When antiperovskite Mg3NSb (at 2 GPa) is calculated with PBEsol0, the average volume per atom is 15.7 Å³/atom.

When BaPtZnIn (R3m) (+1.5% uniaxial strain along [0001]) is calculated with PBEsol, the average volume per atom is 26.0 Å³/atom.